Calculated properties

compound & space group & system & theory & largest displacement magnitude among host-lattice atoms [Å] \\
\hline
tetragonal hafnium(II) hydride & - & neutral N in an interstitial position (N_i), supercell of 24 atoms & r2SCAN meta-GGA & 0.156 \\
metallic silver & Fm-3m & neutral C in an interstitial position (C_i), supercell of 27 atoms & DFT (PBE) & 0.096 \\
TaMoN2 & P3m1 & neutral H in an interstitial position (H_i), supercell of 32 atoms & DFT (PBEsol) & 0.072 \\
NaMg4Sc & F-43m & neutral C in an interstitial position (C_i), supercell of 24 atoms & DFT (PBEsol) & 0.609 \\
MgHgZnTe3 & P3m1 & neutral Cu in an interstitial position (Cu_i), supercell of 24 atoms & DFT (PBEsol) & 0.925 \\
WRu3O8 & P2/m & neutral C interstitial, 24-atom cell & DFT (PBE) & 1.092 \\
hafnium dioxide & Pca21 & neutral H in an interstitial position (H_i), supercell of 24 atoms & r2SCAN meta-GGA & 0.136 \\
ordered In0.5Al0.5SnO3 & R3 & neutral interstitial In (In_i), supercell of 40 atoms & DFT (PBEsol) & 0.824 \\